Calculated properties

[PBEsol] β-Si3N4(0001) with surface densities of 6.0 nm⁻² for NH2 and 6.0 nm⁻² for NH, band of the antisymmetric Si-N stretch of N bonded to two C and Si (mixed with the symmetric N-C stretch of CH3 bonded to N; one mode per cell) at the reacting site after the step N-H* + SiMe2(NMe2)2 → N-SiMe(NMe2)2* + CH4, computational cell 1.5 nm² in area (remark: not checked against measurements; the product may have lower forms): infrared intensity per cell for polarization perpendicular to the surface = 0.1 km/mol
[PBEsol ΔSCF on r²SCAN+rVV10 geometries] hydroxyl-terminated hexagonal La2O3(0001) with a surface OH density of 10.0 nm⁻², Cl atom (in Cl3Ti; bonded to Ti) of the adsorbed product of the step O-H* + TiCl4 → O-TiCl3* + HCl, adsorption density 0.83 nm⁻² (remark: not checked against measurements; one of several forms of this termination; the surface is metastable, as it has a lower form; the product may have lower forms; a little less sure, as it converged slowly): Cl 2p3/2 XPS chemical shift referenced to the Cl atom bonded to Ti in the free TiCl4 molecule = -4.40 eV
[r²SCAN on r²SCAN+rVV10 geometries] amorphous GeSe2, reaction Ge-Se + HCl → Ge-Cl + H-Se of one molecule with one Ge-Se bond, at one 2.38 Å bond picked as typical, with the attacked Ge bonded to 4 Se, and the leaving Se to 2 Ge at an angle of 80° to the bond (remark: the same calculation in r2SCAN+rVV10 missed its lab check on reaction energies; a learned potential made the glass): reaction energy ΔE referenced to the isolated molecule and the bare glass, negative if favorable = 0.52 eV
[r²SCAN] a Si vacancy near the interface of nitrided SiO2 on the polar faces of 4H-SiC, 3.8 Å into the 4H-SiC from interface 2, the C face, (000-1), of 4H-SiC against nitrided SiO2, at a site bonded to 4 C (remark: one site in one model; a metastable level in HSE06; the defect moves or rebonds away from this site; the same calculation in HSE06 missed its lab check): (0/-1) charge transition level above the VBM of 4H-SiC = 1.13 eV
[PBEsol] a single Cu adatom on Al(111) with Mn in a quarter of its top layer (remark: the adatom is metastable, as it's lower once it enters or rearranges the surface; the adatom is partly embedded, or the surface buckles under it; the added element's arrangement is assumed): d(ad–Mn), shortest, most stable site = 2.38 Å, height above the topmost atom of the clean surface at the most stable adsorption site = 0.53 Å, Bader charge at the most stable site = -1.54 e, magnitude of the adatom's Hirshfeld magnetic moment (spin only) at the lowest-energy site = 0.02 μB
[HSE06] zinc-blende InP (F-43m), Fe on In's site, charge -1, spin 2, about D2d symmetry, nucleus: P with 4 In at 2.56 to 2.57 Å, 6.42 Å from the atom with the most spin, mean of 8 alike (remark: the isotropic part lacks core polarization): smallest-magnitude principal value of the ³¹P hyperfine tensor = 3.19 MHz, intermediate-magnitude principal value of the ³¹P hyperfine tensor = 3.25 MHz, largest-magnitude eigenvalue of A(³¹P) = 4.70 MHz
[G0W0 from r²SCAN + r²SCAN relaxation energies] normal spinel MgAl2O4, substitutional Re impurity at the Al site (remark: spin-orbit coupling matters here, and is left out; less sure for a partly filled d or f shell; a charge may not be stable; an unsure finite-size correction; the carriers may be the host's own; the host's gap may be too narrow; a doubtful quasiparticle; not converged with the cell's size; not checked against measurements): ε(3+/4+) − Ev = 0.55 eV
[LAK on r²SCAN geometries] amorphous InZnO_x (In/Zn = 5/1), Zn atom (bonded to 4 O; to 5 O without the defect; 2.84 Å from the defect) at interstitial H (charge +1; as a hydroxyl; nearest metals In at 2.6 Å, In at 2.6 Å, In at 2.6 Å, In at 2.8 Å and Zn at 2.8 Å) (remark: such values missed their lab check; a learned potential made the glass; includes a lasting rearrangement of the glass): zinc-67 quadrupolar coupling C_Q = -22.5 MHz
[ωB97M-V//ωB97X-D3(BJ)] gas-phase formation of AlH(CH3O)2 and CH4 from AlH(CH3O)(CH3) and CH3OH by protonolysis (remark: this method missed its lab check on activation energies): enthalpy of the singlet transition state relative to the separated reactants at 298 K = -12.7 kJ mol⁻¹
[HSE06 on r²SCAN geometries] amorphous InGaO_x (In/Ga = 1/5), O atom (bonded to 2 In and 1 Ga; to 1 In and 2 Ga without the defect; 3.24 Å from the defect) at an O vacancy with two H 3.9 and 4.1 Å away (charge 0; as two H on metals; the missing O was bonded to 3 Ga; the metals nearest to the vacant site are Ga at 2.1 Å, Ga at 2.1 Å, Ga at 2.8 Å, Ga at 2.9 Å and Ga at 2.9 Å) (remark: such values missed their lab check; a learned potential made the glass; includes a lasting rearrangement of the glass): ¹⁷O quadrupolar coupling constant C_Q = 5.10 MHz
[HSE06] ordered Hf0.5Zr0.5O2 (Pc, monoclinic), H interstitial paired with a substitutional Al impurity at the Zr site, polar orthorhombic phase, Hf and Zr in alternate (001) planes, charge +1, spin 1/2, about C1 symmetry, nucleus: H with 1 O at 0.98 Å and 1 Hf at 2.46 Å, part of the defect, 3.36 Å from the atom with the most spin (remark: a lower, rearranged state exists): ¹H Fermi contact coupling = 0.25 MHz, ¹H anisotropic hyperfine constant b (A∥ = a + 2b) = 1.83 MHz, Voronoi spin population of the atom = 0.001 electrons
[HSE06-D3(BJ)//r²SCAN+rVV10] clean anatase TiO2(101) surface, reaction Ta(NMe2)5 → Ta(NMe2)4* + NMe2* (dissociative adsorption), slab model with a 1.16 nm² lateral cell (remark: r2SCAN+rVV10 missed its lab check on barriers; a lower path may exist; crowded by its periodic images): ΔE‡ (from the adsorbed state) = 0.75 eV, transition-state energy relative to the separated reactants = -1.00 eV, energy barrier of the reverse step = 0.92 eV, overall barrier height, largest energy difference between any state and a later, higher one = 0.75 eV
[LAK on r²SCAN geometries] a-In–Ga–Zn–O with cation ratio In:Ga:Zn = 2:3:1, In atom (bonded to 5 O; 3.42 Å from the defect) at an O vacancy with one H 2.5 Å away (charge -1; as H on metal; the missing O was bonded to 2 Ga and 1 Zn; the metals nearest to the vacant site are Ga at 1.4 Å, Zn at 1.6 Å, Ga at 2.9 Å, Ga at 3.4 Å and Zn at 3.4 Å) (remark: such values missed their lab check, which had only other elements; a learned potential made the glass; metals trap two of the electrons, and in HSE06 such forms are almost never as stable as charge +1): C_Q (e²qQ/h) of ¹¹⁵In = -383 MHz
[LAK on r²SCAN geometries] amorphous InZnO_x (In/Zn = 1/2), Zn atom (bonded to 4 O; 3.80 Å from the defect) at an O vacancy holding one H (charge -1; as H on metal; the missing O was bonded to 3 Zn; nearest metals Zn at 1.7 Å, Zn at 1.7 Å, Zn at 2.8 Å, Zn at 3.1 Å and In at 3.1 Å) (remark: such values missed their lab check; a learned potential made the glass; it may ionize in a larger cell; metals trap two of the electrons, and in HSE06 such forms are almost never as stable as charge +1; includes a lasting rearrangement of the glass): zinc-67 quadrupolar coupling C_Q = -14.8 MHz
[r²SCAN] cubic Y2O3 (Ia-3, cubic), substitutional P impurity at the O site: shortest P–O bond length, q = +7 = 1.53 Å, displacement of P from the lattice site in charge state +7 = 2.36 Å
[rev-vdW-DF2] a bilayer of GaSe-type In2SSe (Se-In-In-S from the bottom) on GaSe-type In2SSe (S-In-In-Se from the bottom) sliding from AbbA BccB to AbbA CaaC stacking, sites lettered from the bottom, anions in capitals (remark: not checked against measurements; sensitive to the choice of valence shells): binding energy between the layers = 16.08 meV/Å², barrier to relative in-plane translation of the layers = 17.64 meV per unit cell, E_barrier/A for interlayer sliding = 1.301 meV/Å², max. interlayer shear stress = 286 MPa
[PBEsol on HSE06 geometries] low quartz (SiO2), substitutional Re impurity at the Si site, charge +1, spin 1, about C2 symmetry, nucleus: O with 1 Si at 1.66 Å and 1 Re at 1.83 Å, 1.83 Å from the atom with the most spin, mean of 2 alike: isotropic ¹⁷O hyperfine constant A_iso = -3.31 MHz, uniaxial hyperfine constant b of the oxygen-17 nucleus (A∥ = a + 2b) = 7.11 MHz, ¹⁷O quadrupolar coupling constant CQ = -5.06 MHz, Voronoi spin population of the atom = 0.181 electrons
[r²SCAN+rVV10] a-ZnSnO3, reaction Sn-O + HF → Sn-F + H-O of one molecule with one Sn-O bond, for cleavage of one 2.05 Å bond selected for a low transition-state energy, where the attacked Sn has 6 O neighbors and the departing O has 3 Sn neighbors, with angles of 109° and 144° to the bond at that O (remark: a learned potential made the glass; other bonds change too; the attacked bond doesn't fully break; the energy may include a settling of the glass): ZPE(products) − ZPE(free reactant molecule) − ZPE(empty glass) = 0.10 eV
[harmonic transition-state theory on optB88-vdW//rev-vdW-DF2] reaction Ti(N(CH3)2)3(Cp)* → Ti(N(CH3)2)2(Cp)* + N(CH3)2* on Si-terminated C54-TiSi2(111) precovered with 17.6 Ti per nm², slab area 1.82 × 10⁻¹⁴ cm² per cell (remark: the same calculation in rev-vdW-DF2 missed its lab check on clean surfaces' barriers; the surface itself rearranges; may be too fast, as any rise to the separated fragments isn't counted): log₁₀ of the surface reaction probability per collision from the gas phase at 300 °C = 0.0
[rev-vdW-DF2] adsorbed SiH3SiH2 on Rh(211) with preadsorbed Cl at 5.6 atoms/nm², slab area 1.07 × 10⁻¹⁴ cm² per cell (remark: a bond is so stretched that an adsorbate may be little more than its pieces; an adsorbed state may be short-lived): shortest Si-Rh distance (adsorbate Si, surface Rh) = 2.33 Å, shortest H-Rh distance (adsorbate H, surface Rh) = 1.66 Å, longest Si–H bond in the adsorbed species = 1.78 Å, intra-adsorbate Si–Si bond length = 2.42 Å
[rev-vdW-DF2//r²SCAN+rVV10] initially bare GaAs(110), after adsorbing 26.6 O per nm², reaction O(g) → O(surface), 1.35 nm² cell (remark: r2SCAN+rVV10 missed its lab check on metals; a rebuilt layer, which a real surface needn't reach): mean ΔE_rxn from zero up to this coverage = -5.44 eV
[r²SCAN + transition-state theory] interstitial H in amorphous Ga-Zn oxide (Ga:Zn = 2:1), 168-atom sample no. 8 (remark: a learned potential made the glass; not checked against measurements): H/D isotope effect on diffusivity (DH/DD) at 100 °C = 1.3, H/D isotope effect on diffusivity (DH/DD) at 200 °C = 1.2, H/D isotope effect on diffusivity (DH/DD) at 300 °C = 1.1, H/D isotope effect on diffusivity (DH/DD) at 400 °C = 1.1
[r²SCAN-D4//ωB97X-D3(BJ)] gaseous Co(NO), name: nitrosylcobalt (remark: not checked against measurements; a ground state's spin is unsure; lacks the spin-orbit correction): vertical first electron affinity = 1.31 eV
[r²SCAN+rVV10] initially bare NbN(100) after substitution of 1.3 N per nm², each by 3 Cl, periodic surface cell, 0.78 nm² in area: mean Bader charge before modification of surface Nb bonded to 1 Cl of the added atoms = 1.81 e, mean net atomic charge (Bader) after modification, surface Nb with 1 added Cl neighbours = 1.88 e, avg. Nb-N back bond length, surface before modification, intact bonds, surface Nb with 1 added Cl = 2.188 Å, final mean length of surviving Nb–N back bonds at surface Nb coordinated by 1 added Cl = 2.196 Å